Compound & Symmetry & System & Theory & Remark & Result \\
\hline
α-cristobalite SiO2(101) with 4.9 single silanols per nm² & - & C atom (in C9H23HfN2O; bonded to 3 H and C; one of 4 alike) of the adsorbed product of the step O-Hf(NEtMe)3* + iPrOH → O-Hf(NEtMe)2(OiPr)* + HNEtMe (earlier: Hf(NEtMe)4 binds at O-H and loses NEtMe as HNEtMe), coverage 0.61 per nm² & r2SCAN on r2SCAN+rVV10 geometries & the product may have lower forms & ground-state q_Bader(C) -0.03 e; Bader charge of C with the core hole (hole charge included) -1.12 e; number of electrons gained by the adsorbate on core-hole formation from Bader analysis, which overestimates the charge transfer 0.06; initial-state ΔBE(C 1s) range across like atoms (max − min) 0.42 eV \\
amorphous phase of InGaZnO4 (3 K/ps quench) & - & Zn atom (bonded to 4 O; 3.06 Å from the defect) at an O vacancy holding one H (charge -1; as H on metal; the missing O was bonded to 1 Ga and 3 Zn; nearest metals Zn at 2.0 Å, Ga at 2.0 Å, In at 2.1 Å, Zn at 2.8 Å and Ga at 2.9 Å) & r2SCAN & such values missed their lab check; a learned potential made the glass; metals trap two of the electrons, and in HSE06 such forms are almost never as stable as charge +1 & ⁶⁷Zn C_Q 16.9 MHz; asymmetry parameter η of the electric field gradient tensor 0.81 \\
bare Pnma-NiSi(010) (shortest cell edge along b) & - & Si atom (bonded to 3 N, and to Ni of the surface) of intact adsorbed SiH(NMe2)3, 0.89 nm⁻² coverage & r2SCAN ΔSCF on r2SCAN+rVV10 geometries & its lab check passed, but had no case like this; the thin slab distorts; the surface is metastable, as it has a lower form; at best metastable, as a reacted form is lower & Si 2p3/2 BE (vs. EF, one-point calibration to experiment) 101.50 eV; ΔEB(Si 2p3/2) relative to the substrate line 1.93 eV; initial-state contribution to the Si 2p3/2 core-level shift relative to the substrate peak 0.86 eV; core-hole screening contribution to the Si 2p3/2 BE shift relative to the substrate signal 1.07 eV \\
monoclinic hafnium oxide & P2_1/c & Si_Hf–W_Hf, charge +2, C1 symmetry, local vibrational mode: the highest of 2, mainly a stretch of O-Si & PBEsol at r2SCAN's lattice & its lab check passed, but had no case like this & vibrational frequency in the harmonic approximation 921 cm^-1 \\